Simulation summary

Task: estimate the HSE06 (relaxed in HSE06) result for H_i in a-InGaZnO4 (61 electron-trapping sites sampled, Fermi level at the CBM) (remark: a learned potential made the glass).
Answer: fraction of sites with stable charge state +1 100 %